Computed values

According to r²SCAN, IrCrTlO₆ in P312 has a Cr-site μ_spin magnitude (incl. SOC) of 1.93 μB, an Ir-site μ_spin magnitude (incl. SOC) of 0.79 μB, an O-site μ_spin magnitude (incl. SOC) of 0.16 μB and a total spin magnetic moment with spin-orbit coupling of 0.19 μB per formula unit.

At the r²SCAN+rVV10 level, Bi₂InZr in P4/mmm shows an imaginary part of the interband dielectric function at 0.5 eV of 40, an imaginary part of the interband dielectric function at 0.75 eV of 57, an imaginary part of the interband dielectric function at 1 eV of 42, an imaginary part of the interband dielectric function at 1.25 eV of 36, an imaginary part of the interband dielectric function at 1.5 eV of 26 and an imaginary part of the interband dielectric function at 2 eV of 20.

According to r²SCAN, AuPdSi in F-43m has a C11 of 196 GPa, a C12 of 135 GPa and a C44 of 38.0 GPa.

According to r²SCAN, Y6Cu5Au in Cmmm has an imaginary part of the interband dielectric function at 0.5 eV of 57, an imaginary part of the interband dielectric function at 0.75 eV of 50, an imaginary part of the interband dielectric function at 1 eV of 32, an imaginary part of the interband dielectric function at 1.25 eV of 14, an imaginary part of the interband dielectric function at 1.5 eV of 7.2 and an imaginary part of the interband dielectric function at 2 eV of 5.3.

At the r²SCAN level, Nb₃SeS₃ in P6₃/m shows an unscreened Drude plasma energy of 1.57 eV, a smallest eigenvalue of the unscreened plasma frequency tensor of 0.77 eV, a first (lowest) plasmon energy of 9.15 eV, a solar-weighted absorptance of an optically thick sample of 61 %, a VLT (10 nm film) of 32 % and a hyperbolic bandwidth of 0.00 eV.

At the r²SCAN+rVV10 level, AuRbBrCl₂ in C2/m shows a cell volume per atom of 29.8 Å³/atom.

According to r²SCAN+rVV10, Zn₂SrSb₂ in P-3m1 has an E_form of -0.59 eV/atom.

At the r²SCAN+rVV10 level, Ca2BiSb2 in P4/mbm shows an unscreened Drude plasma energy of 3.12 eV, a smallest eigenvalue of the unscreened plasma frequency tensor of 2.57 eV, a first (lowest) plasmon energy of 1.48 eV, a width of the transparent region above the plasmon frequency of 0.00 eV, a quasi-static Q_LSPR (−ε_1/ε_2) at 633 nm of 0.22 and a solar-weighted absorptance of an optically thick sample of 44 %.

According to r²SCAN+rVV10, PuSe₂I₂ in P-1 has an electron effective mass m* of 28.00 m_e.

According to r²SCAN, PdRuLa₄ in C2/c has an average Bader volume of La of 28.4 Å3, an average Bader volume of Ru of 26.7 Å3 and an average Bader volume of Pd of 34.9 Å3.

At the r²SCAN+rVV10 level, NbCuNa₂S₄ in P-42m shows a cell volume per atom of 31.9 Å³/atom.

At the r²SCAN+U+rVV10 level, CuCoCl3 in C2/m shows a cell volume per atom of 22.7 Å³/atom.

At the r²SCAN level, AcLa₂Na₃Se₆ in C2/m shows a r2SCAN gap without SOC of 2.54 eV.

According to r²SCAN + SOC, AuCo₄Hf in F-43m has a spin-only saturation magnetization μ₀M_s of 0.90 T.

According to r²SCAN+rVV10 shifted to the HSE06 gap, tin(II) oxalate in C2/c has a refractive index (589 nm, 3° from c) of 1.84, a refractive index n_b at 589 nm of 1.89 and an index of refraction at 589 nm approximately perpendicular to the bc-plane of 1.98.

According to r²SCAN, ScHf3Zr4N8 in R-3m has a ρλ along the worst axis of 11.2 ×10⁻¹⁶ Ω m².

At the r²SCAN+rVV10 level, Ba2PtAuN in P4/mmm shows a reflection dip wavelength λ_dip of 420 nm and a R_min at the reflectivity dip of 22 %.

According to r²SCAN, BiIn₂Mg₃ in P4/mmm has a DOS(E_F) (with SOC) of 0.40 per eV per atom.

At the r²SCAN level, InRh₅Sc₂Ge₂ in P4/mbm shows an occupation n_3d per Sc atom of 1.7, a centroid of the occupied Sc 3d PDOS (E_F = 0) of -2.70 eV, an occupation n_4d per Rh atom of 8.4, a centroid of the occupied Rh 4d PDOS (E_F = 0) of -2.89 eV, an occupation n_5s per In atom of 1.1 and a centroid of the occupied In 5s PDOS (E_F = 0) of -6.61 eV.

At the r²SCAN+rVV10 level, CsTl2BrF2 in P21/m shows an occupation n_5p per Cs atom of 5.9, a normalized first moment of the occupied Cs 5p projected density of states about the VBM of -6.45 eV, an occupation n_6s per Tl atom of 1.7, a normalized first moment of the occupied Tl 6s projected density of states about the VBM of -2.98 eV, an occupation n_6p per Tl atom of 0.7 and a normalized first moment of the occupied Tl 6p projected density of states about the VBM of -2.41 eV.

At the r²SCAN shifted to the HSE06 gap level, CmFeAsO in P4/nmm shows a n_∞ of 3.41, an ion-clamped dielectric constant of 11.6, a refractive index at a wavelength of 589 nm of 4.43, a Δn (long-wavelength limit) of 0.739, a 589 nm birefringence of 1.756 and an energy at which direct absorption first reaches 1 per micrometre of 1.09 eV.

According to r²SCAN, AuAgS₄ in P2/c has a C44 of 14.3 GPa, a C55 of 29.5 GPa, a C66 of 22.1 GPa, a C15 of -2.8 GPa, a C25 of -4.1 GPa and a C35 of 1.7 GPa.

At the r²SCAN+U level, MoRbF₄ in P2₁/c shows a separation of the two highest valence bands in the VBM spin channel of 0.03 eV.

According to r²SCAN, Tl₃AgSe₂O₈ in P-3m1 has a calculated smallest same-k valence-to-conduction gap with SOC of 3.16 eV.

According to r²SCAN, Fe2As3Se in Pm has an occupation n_3d per Fe atom of 6.9, a centroid of the occupied Fe 3d PDOS (E_F = 0) of -1.79 eV, an occupation n_4s per As atom of 1.7, a centroid of the occupied As 4s PDOS (E_F = 0) of -10.99 eV, an occupation n_4p per As atom of 3.4 and a centroid of the occupied As 4p PDOS (E_F = 0) of -3.51 eV.

According to r²SCAN shifted to the HSE06 gap, Na₆O₅PBr in F-43m has an energy at which direct absorption first reaches 10 per micrometre of 6.36 eV, a direct contribution to the absorption coefficient at 589 nm of 0.00 per μm and an ideal solar cell efficiency for a 0.5 μm thick absorber with direct absorption only of 0.0 %.

At the r²SCAN level, Pt₂Mg₃Sc₃ in P-62m shows a hyperbolic bandwidth of 0.00 eV and an average interband dielectric loss factor ε″ over the 800–2500 nm band of 46.

At the r²SCAN level, BaPd3H6 in R3 shows a minimum palladium–hydrogen bond distance d_min of 1.74 Å and a minimum barium–hydrogen bond distance d_min of 2.68 Å.

At the r²SCAN level, VAlSr₂O₆ in Fm-3m shows an E_form of -3.12 eV/atom.

According to r²SCAN, CrMo₂V₂ in Cmcm has a magnetization M of 0.05 μ_B/atom.

According to r²SCAN, Sn₂Y₅Si₂ in Cmce has a ρλ along the worst axis of 76.7 ×10⁻¹⁶ Ω m².

At the r²SCAN+rVV10 level, Cu₃SbTe₄ in Pmn2₁ shows an average Bader volume of Cu of 16.7 Å3, an average Bader volume of Sb of 29.5 Å3 and an average Bader volume of Te of 34.8 Å3.